Computed values

| formula | symmetry | case | theory | remark | result |
|---|---|---|---|---|---|
| LuInO3 | Pnma | - | r2SCAN | - | computed E_gap 3.23 eV |
| CdZnTeSe | R3m | - | HSE06 + spin-orbit coupling | - | intrinsic carrier density at 900 K 2.7e+15 cm⁻³ |
| ordered FeAs0.5P1.5 | Pm | - | r2SCAN | signs depend on the cell's orientation | e11 component of the piezoelectric stress tensor -0.09 C m⁻²; e12 component of the piezoelectric stress tensor 0.02 C m⁻²; e13 component of the piezoelectric stress tensor 0.02 C m⁻²; e15 component of the piezoelectric stress tensor 0.00 C m⁻²; e24 component of the piezoelectric stress tensor -0.09 C m⁻²; e26 component of the piezoelectric stress tensor -0.05 C m⁻² |
| Mn3Cr2Si3O12 | Ia-3d | - | r²SCAN+U and HSE06 | - | frequency of the strongest IR mode 831 cm^-1; intensity of the strongest IR band 4856 km/mol; summed IR intensity ΣI_IR 15936 km/mol; wavenumber of the highest-lying longitudinal polar phonon 1002 cm^-1 |
| Au3P11 | Cm | at 300 K | r2SCAN | - | median speed of heat-carrying phonons along the highest-κ direction 1.9 km/s; κ-weighted median phonon lifetime for transport along the most conductive direction 1.9 ps |
| C4H10N2O10Zn | C2/c | - | r²SCAN+rVV10 | - | mean on-site interatomic force constant (IFC) for N 936 N/m; mean on-site interatomic force constant (IFC) for H 240 N/m; mean on-site interatomic force constant (IFC) for Zn 147 N/m; mean on-site interatomic force constant (IFC) for C 812 N/m; mean on-site interatomic force constant (IFC) for O 434 N/m |
| 3R-AgFeO2 | - | - | r²SCAN+U | - | dω/dP of the highest-frequency phonon 5.3 cm-1/GPa; mode Grüneisen parameter γ of the highest optical phonon 1.20; lowest Grüneisen parameter among modes from 50 cm-1 upward -0.9; bulk modulus B 143 GPa |
| SrBeF4 | P21/c | - | r2SCAN | - | wavenumber of the highest-lying longitudinal polar phonon 956 cm^-1 |
| CaBe2P2 | P-3m1 | free holes | r²SCAN + spin-orbit coupling | The undoped crystal's own electrons and holes change the coefficient by 10 μV/K or more up to 10¹⁸ per cm³ at 900 K, and the second set's often at heavier doping and lower temperature too. Those values hang on the gap, and on giving electrons and holes the same relaxation time. r2SCAN usually makes a gap too narrow. HSE06 gives these bands a gap of 1.36 eV | thermopower S with 1e+18 carriers/cm³ at 300 K 432 uV/K; thermopower S with 1e+19 carriers/cm³ at 300 K 245 uV/K; thermopower S with 1e+20 carriers/cm³ at 300 K 93 uV/K; thermopower S with 1e+21 carriers/cm³ at 300 K 26 uV/K |
| Bi3InMo2O12 | C2/c | at 300 K | r2SCAN | - | frequency at 50% cumulative lattice thermal conductivity for 100 nm grains 43 cm^-1; frequency at 90% cumulative lattice thermal conductivity for 100 nm grains 334 cm^-1 |
| Pb2O3 | R-3 | at 600 K | r²SCAN+rVV10 | - | lattice thermal conductivity along the a axis 2.4 W/(m·K); lattice thermal conductivity along the b axis 2.4 W/(m·K) |
| ordered Mg0.5Hg0.25Zn0.25S | I-42m | free holes | HSE06 + spin-orbit coupling | - | thermopower S with 1e+18 carriers/cm³ at 600 K 722 uV/K; thermopower S with 1e+19 carriers/cm³ at 600 K 524 uV/K; thermopower S with 1e+20 carriers/cm³ at 600 K 329 uV/K; thermopower S with 1e+21 carriers/cm³ at 600 K 154 uV/K |
| Sr2Ca2SbAsO | I4mm | at 300 K | r²SCAN+rVV10 | - | median speed of heat-carrying phonons along the lowest-κ direction 2.1 km/s; median phonon scattering time for heat-carrying modes in the direction of poorest heat conduction 20 ps |
| wurtzite-stannite Cu2CdSiSe4 | - | free holes | HSE06 + spin-orbit coupling | - | maximum S²σ/τ at 300 K 7.0 ×10¹⁰ W/(m K² s); maximum S²σ/τ at 600 K 24 ×10¹⁰ W/(m K² s); maximum S²σ/τ at 900 K 41 ×10¹⁰ W/(m K² s) |
| ordered Sr0.75Ca0.25SnO3 | Pm | free holes | HSE06 + spin-orbit coupling | - | thermopower S with 1e+18 carriers/cm³ at 600 K 772 uV/K; thermopower S with 1e+19 carriers/cm³ at 600 K 574 uV/K; thermopower S with 1e+20 carriers/cm³ at 600 K 376 uV/K; thermopower S with 1e+21 carriers/cm³ at 600 K 185 uV/K |
| Sr3Al3N5 | P-1 | free holes | r²SCAN + spin-orbit coupling | - | thermopower S with 1e+18 carriers/cm³ at 600 K 737 uV/K; thermopower S with 1e+19 carriers/cm³ at 600 K 539 uV/K; thermopower S with 1e+20 carriers/cm³ at 600 K 340 uV/K; thermopower S with 1e+21 carriers/cm³ at 600 K 142 uV/K |